DFT results

Ca₂Au₄Ga₃Al [P4̄m2, tetragonal] by r2SCAN meta-GGA => mean Bader effective charge QB of Ca 1.46 e, mean Bader effective charge QB of Au -1.40 e, mean Bader effective charge QB of Ga 0.35 e, mean Bader effective charge QB of Al 1.63 e
Li₂NiP₄O₁₂ [Cc, monoclinic] by r²SCAN+U => depth of the other spin channel's band edge below the valence band maximum 0.16 eV, absolute difference between majority- and minority-spin CBM energies 1.12 eV
Hg3ZrSe2Br6 [P21/c] by r²SCAN+rVV10 shifted to the HSE06 gap => index of refraction at 589 nm along a principal axis tilted 16° from a 2.42, refractive index (589 nm, 14° from c) 2.55, index of refraction along b at a wavelength of 589 nm 2.56
Ba3Sr3Zn4 [Amm2] by r2SCAN meta-GGA => V/N 37.9 Å^3/atom